## amorphous Si3N4 with 4.3 NH2 and 4.3 NH per nm², reaction N-H* + HfCp2Me2 → N-Hf(C5H5)Me2* + CpH (HfCp2Me2 = bis(cyclopentadienyl)dimethylhafnium), 1.16 nm² cell, gas at 10 Pa
transition-state theory on HSE06-D3(BJ)//r²SCAN+rVV10 results
remark: r2SCAN+rVV10 missed its lab check on sticking probabilities; an approximate top, which may be no true saddle; its edge-sharing tetrahedra may be unusually reactive; one patch of a glass that a learned potential made; the slab has a lower form; with estimated vibrations
log10 of the forward rate constant from the adsorbed state (s⁻¹) at 250 °C: -5.7

## amorphous mixed oxide of indium, gallium and zinc in the atomic proportions 1:1:4, O atom (neighbours Ga at 1.82 Å (which has 4 O), Zn at 1.89 Å (4 O), Zn at 1.94 Å (4 O)), defect-free quenched configuration #4
r²SCAN ΔSCF results
remark: not checked against measurements; a learned potential made the glass
O 1s BE shift vs. mean O BE of the defect-free film: -0.13 eV

## a-InZnO (In:Zn = 2:1), In atom (neighbours O at 2.05, 2.13, 2.13, 2.13 and 2.20 Å; nearest metal In at 3.24 Å; 4.84 Å from the defect) at an O vacancy (charge +1; the missing O was bonded to 3 In and 1 Zn; nearest metals In at 1.8 Å, In at 2.2 Å, Zn at 2.2 Å, In at 2.8 Å and In at 3.6 Å)
HSE06 on r²SCAN geometries results
remark: not checked against measurements; a learned potential made the glass; it may ionize in a larger cell; this method's Ga and In couplings were 30 to 70% too small in two measured radicals; the isotropic part lacks core polarization; this form is never the stable one in HSE06
¹¹⁵In Fermi contact hyperfine coupling: 84.0 MHz
¹¹⁵In hyperfine coupling tensor principal component (smallest in magnitude): 82.0 MHz
¹¹⁵In hyperfine coupling tensor principal component (intermediate in magnitude): 82.0 MHz
A_max(¹¹⁵In) (hyperfine principal value of largest magnitude): 89.0 MHz

## amorphous mixed oxide of indium, gallium and zinc in the atomic proportions 2:3:1, In atom (bonded to 6 O; 3.97 Å from the defect) at an O vacancy holding one H (charge -1; as H on metal; the missing O was bonded to 2 In, 1 Ga and 1 Zn; nearest metals In at 1.5 Å, In at 1.8 Å, In at 2.6 Å, In at 2.8 Å and Ga at 3.4 Å)
LAK on r²SCAN geometries results
remark: such values missed their lab check, which had only other elements; a learned potential made the glass; metals trap two of the electrons, and in HSE06 such forms are almost never as stable as charge +1
indium-115 quadrupolar coupling C_Q: 234 MHz

## GaN (P63mc), Ti on Ga's site at the I1 stacking fault on (0001), charge +1
r2SCAN results
QTAIM charge of Ti in the site adjacent to the fault plane: 2.05 e
shortest interatomic distance from Ti at the site adjacent to the fault plane (closest site): 1.926 Å
Bader charge on Ti in the bulk-like region far from the fault: 2.06 e
shortest bond length of Ti in the bulk-like region away from the fault: 1.929 Å

## near-interfacial O_i defect in an a-HfO2/a-InGaZnO4 stack, 1.8 Å into the amorphous HfO2 from interface 1, bonded to 3 Hf at charge +2, bonded to 1 Ga + 2 Hf + 1 In at charge -2
HSE06 results
remark: one site in one model; the defect moves or rebonds away from this site
total spin moment in charge state -1: 1 Bohr magnetons
d(O–Hf), shortest bond of the O atom, q = -1: 2.068 Å
IAO atomic charge of O for the defect in charge state -1: -0.81 e
largest atomic Hirshfeld spin population, on O, charge state -1: 0.50 Bohr magnetons

## the reaction 3 Ir(acac)(CO)2(g) + 5/3 Si3H8(g) → Ir3Si5(s) + 3 CH3C(O)CHCCH2(g) + 3/2 CO2(g) + 9/2 CO(g) + 20/3 H2(g) + 3/2 H2O(g), acac: acetylacetonate
optB88-vdW//rev-vdW-DF2 results
remark: this method missed its lab check, putting depositions too far uphill
electronic contribution to the reaction energy: 2.66 eV
Gibbs reaction energy at 200 °C, all gases at 1 bar each: -5.99 eV
Gibbs reaction energy at 300 °C, all gases at 1 bar each: -7.60 eV
Gibbs reaction energy at 400 °C, all gases at 1 bar each: -9.21 eV

## formation of CH2CCHC(CH2)O* and H* from adsorbed CH2CCHC(CH2)OH on (010)-oriented ScSi with Sc/Si surface termination (Miller indices for c < a < b)
harmonic transition-state theory on RPBE//rev-vdW-DF2 results
base-10 logarithm of the forward reaction rate constant in s⁻¹ at 200 °C: 9.0
base-10 logarithm of the forward reaction rate constant in s⁻¹ at 300 °C: 9.7
base-10 logarithm of the forward reaction rate constant in s⁻¹ at 400 °C: 10.1
log10 of the backward rate constant in site⁻¹ s⁻¹ at 300 °C and unit coverages: -0.9
log10 of the reactive sticking probability at 300 °C: 0.0

## [AlMe2Cl]2 adsorbed on α-cristobalite SiO2(101) with 4.9 single silanols per nm², molecular adsorption, coverage 0.61 nm⁻²
ωB97M-V//r²SCAN+rVV10 results
remark: the same calculation in r2SCAN+rVV10 missed its lab check; partly dissociated, with a bond stretched by over 18%
E_ads (negative for stable adsorption): -0.95 eV

## LaPt (Cmcm)
TASK results
remark: not checked against measurements
G/A (ballistic) across (001): 0.803 ×10¹⁵ S/m²
G/A (ballistic) across (100): 0.635 ×10¹⁵ S/m²
G/A (ballistic) across (010): 0.552 ×10¹⁵ S/m²
G/A (ballistic) across (110): 0.646 ×10¹⁵ S/m²
G/A (ballistic) across (101): 0.751 ×10¹⁵ S/m²
G/A (ballistic) across (011): 0.768 ×10¹⁵ S/m²

## bare Ta(110) surface, ordered monolayer of the carboxylic acid C19H38O2 (R-COOH → RCOO* + ½ H2, R = octadecyl), 5.21 molecules/nm², 2 per cell
rev-vdW-DF2 results
remark: not checked against measurements; a carboxylate has bent over, and binds through its carbon too
monolayer formation energy per molecule from the uncoated substrate and the vapor (negative values favorable): -4.33 eV
reaction energy per unit area relative to the uncoated surface and gas-phase molecules (negative = favorable): -22.6 eV/nm²

## atomic H coadsorbed with 7.2 preadsorbed C atoms per nm² on Mo(321), lateral cell area: 1.11 nm²
rev-vdW-DF2 results
remark: the surface itself rearranges
q_ads (Bader): -0.40 e
work function change upon adsorption, ΔΦ: 0.11 eV
highest harmonic vibrational frequency of the adsorbate: 1364 cm⁻¹

## Ga-doped rutile TiO2 with 2 Ga replacing Ti and 1 O vacancy per 8 formula units, (110) film strained to lattice-match RuO2, minimum-energy configuration among those sampled, P1 space group
LDA results
remark: not checked against measurements; for one orientation of the dopants
strain energy with respect to the stress-free structure: 60.5 meV per formula unit
avg. in-plane stress (tensile +, compressive −): 2.8 GPa
in-plane strain imposed via the basal lattice parameter (positive = tensile): -2.62 %
ε_in-plane imposed through lattice constant c (tensile strain positive): 4.46 %

## slab model of the orthorhombic Pca21 ZrO2 (011) surface (free-standing, 8 cation layers), c as the polar axis, 3 O removed from each side per 38 Å² cell, 2 F added for every O removed
r²SCAN+rVV10 results
remark: not checked against measurements
cation layer 7–8 spacing (numbering from the +P face): 1.944 Å

## rock-salt TiN (Fm-3m), pair made of a carbon-on-nitrogen substitution and a nitrogen vacancy, at the global minimum of its migration energy profile
r2SCAN results
remark: a rival form or path lies close; not checked against measurements
trace of the relaxation volume tensor: 0.8 Å³

## polar orthorhombic ZrO2 (space group 29) with cation-site Be at 9.38% and compensating O vacancies on 4.69% of the O sublattice, no applied stress, one SQS realization with cell contents Zr29Be3O61
HSE06 on r²SCAN+rVV10 geometries results
remark: not checked against measurements; a more distorted form of the stress-free polar phase is lower
theoretical electronic band gap (counting any defect levels): 5.27 eV

## HfSi2 (Cmcm), antisite silicon on the hafnium sublattice
r²SCAN + dilute-defect thermodynamics with r²SCAN vibrations results
remark: not checked against measurements
log₁₀ of the thermal-equilibrium defect concentration per lattice site at 400 °C at exact stoichiometry: -12.0
log10 of the equilibrium defect site fraction (per lattice site) at 400 °C, 0.2 at.% Hf excess: -20.9
log10 of the equilibrium defect site fraction (per lattice site) at 400 °C, 0.2 at.% Si excess: -7.5

## Co–Cu pair (neutral atoms, isolated), putative electronic ground state
scalar-relativistic r²SCAN results
energy spacing of the two most stable electronic configurations identified at an interatomic distance of 0.25 Å: 0.16 eV
energy spacing of the two most stable electronic configurations identified at an interatomic distance of 0.3 Å: 0.83 eV
energy spacing of the two most stable electronic configurations identified at an interatomic distance of 0.4 Å: 0.12 eV
energy spacing of the two most stable electronic configurations identified at an interatomic distance of 0.45 Å: 0.27 eV
energy spacing of the two most stable electronic configurations identified at an interatomic distance of 0.5 Å: 0.09 eV
energy spacing of the two most stable electronic configurations identified at an interatomic distance of 0.6 Å: 0.32 eV

## anion dissociation (RuI2(CO)3⁻ → RuI(CO)3 + I⁻, gas phase)
ωB97M-V//ωB97X-D3(BJ) results
remark: not checked against measurements
fragmentation energy at 0 K: 1.82 eV

## gas-phase EI fragmentation TaOF + e⁻ → [TaF]⁺ + O + 2e⁻
r²SCAN-D4//ωB97X-D3(BJ) results
remark: not checked against measurements
thermodynamic threshold (T = 0 K): 15.61 eV

## MoF6 adsorbed on bare Ti(0001), coverage 0.84 per nm², intact
r²SCAN+rVV10 results
remark: the slab's magnetism is unchecked; the slab's magnetism is probably much exaggerated; at best metastable, as a reacted form is lower in r2SCAN+rVV10; a bond of the surface opens
shortest interfacial F-Ti bond, adsorbate F to substrate Ti: 1.97 Å
maximum adsorption-induced Mo–F bond length change: 0.326 Å

## (O2)_i in a-InGaO (In:Ga = 1:1), charge -1, as a superoxide ion, with O bonded to In at 2.38 Å, In at 2.39 Å, and O bonded to Ga at 2.32 Å, In at 2.43 Å
r2SCAN results
remark: a learned potential made the glass
distance between the two bonded oxygen atoms: 1.319 Å
highest harmonic LVM wavenumber of the defect in a rigid host: 1179 cm⁻¹
average partial charge of that oxygen from Bader analysis: -0.40 e

## HfF4(100) slab, reaction Hf* + F* + Ga(NMe2)3(g) → Hf(NMe2)* + GaF(NMe2)2(g) at a top Hf atom (originally bonded to 6 F), A = 1.52 nm² per surface cell
ωB97M-V//r²SCAN+rVV10 results
remark: not checked against measurements
ligand-uptake reaction energy: -0.01 eV

## clean Cu(111) surface, RuO4 adsorbed on a full inhibitor layer of benzotriazole (bound by benzotriazole → C6H4N3* + ½ H2; 4.7 per nm²), slab cell with a surface area of 1.48 nm²
rev-vdW-DF2//r²SCAN+rVV10 results
remark: not checked against measurements; it binds more strongly between the inhibitors; the adsorbed precursor is ionized, so this holds only at about one per cell
molecular E_ads, negative for exothermic adsorption: -0.62 eV